Computed values

r2SCAN+rVV10 gives 2H-NbTe2 (P63/mmc) an energy per unit area required to peel a layer from the bulk of 22.1 meV/Å² and a non-dispersion part of the exfoliation energy of 3.99 meV/Å².